First-principles data

When Nb3Mo3CN5 (P3m1) is calculated with AM05, the DOS within ~0.4 eV of E_F is 0.585 states/eV per atom and the largest local spin magnetic moment μ_spin is 0.008 μB.